DFT results

compound; symmetry; system; functional; remark; K_0 [GPa]
VAu7; Fm-3m; -; HSE06 hybrid DFT; -; 137
Cd6MgTe7; R3m, rhombohedral; -; DFT (PBEsol); -; 40
SrRuNi; Imma, orthorhombic; -; SevenNet-0 (machine-learned potential); -; 101
CsKRb2Mg4Bi4; I4mm, tetragonal; -; DFT (PBEsol); -; 19
magnesium boron nitride; P4/mmm, tetragonal; at 5 GPa; DFT (PBEsol); -; 138
AgInSn; Ima2, orthorhombic; -; PET-OMat-S (machine-learned potential); -; 50
In2Ga2TeS5; Cm, monoclinic; -; MACE-MPA-0+D3(BJ) (machine-learned potential); -; 34
Mg2CoAl3; P63/mmc; -; DFT (PBEsol); -; 89
In2Sc5TiAg4; I4/mmm, tetragonal; -; SevenNet-0 (machine-learned potential); doubtful: it relaxed to a cell whose proportions differ from the given one's by over 8%; 79
Sc3Pt2Al; Immm, orthorhombic; -; MACE-MPA-0 (machine-learned potential); -; 107
Y2SiS; P4/mmm, tetragonal; -; DFT-LDA; -; 91
MgCu2Al3; P4/mmm; -; MACE-MPA-0 (machine-learned potential); doubtful: it relaxed to a cell whose proportions differ from the given one's by over 8%; 81
MgRh2O6; P-31m, trigonal; -; DFT (PBEsol); -; 127
BiAuF6; Fm-3m, cubic; -; MACE-MPA-0 (machine-learned potential); doubtful: the cell is unstable against strain in DFT; 64
Zr8FeNiCo2; P422; -; DFT (PBEsol); -; 122
RbSbTe2; R3m, rhombohedral; -; DFT (PBEsol); -; 28
Cs3La3Te5S; Cm, monoclinic; -; MACE-MPA-0 (machine-learned potential); -; 24
NiAuAl2; P3m1, trigonal; -; HSE06 hybrid DFT; -; 119
In3GaSb4; Pm, monoclinic; -; DFT (PBEsol); -; 44
Rh3Cu; P4/mmm, tetragonal; -; PET-OMAD-S (machine-learned potential); -; 250
Sn2TeS6; P-31m, trigonal; -; rVV10; -; 34
BaAuGe2; R-3m, rhombohedral; -; PET-OMat-S (machine-learned potential); -; 48
Ga3AlSbAs3; P3m1; -; optB88-vdW; -; 56
Ta4Re; R-3m, rhombohedral; -; MACE-MPA-0 (machine-learned potential); -; 280
AgSnGaF6; P3; -; rVV10; -; 29
IrPt3Rh4; R-3m, rhombohedral; -; DFT (PBEsol); -; 305
YClI2; C2/m, monoclinic; -; PET-OMat-S+D3(BJ) (machine-learned potential); -; 10
Nb3Mo5; P-4m2; -; DFT (PBEsol); -; 244
CuTlSe2; P-4m2, tetragonal; -; DFT (PBEsol); -; 56
Cs2LaAgBr6; Fm-3m; -; MACE-MPA-0 (machine-learned potential); -; 19
VCoAs; P4/nmm; -; PET-OMat-S (machine-learned potential); -; 135
Li5PS; P4/mmm, tetragonal; -; DFT (PBEsol); -; 43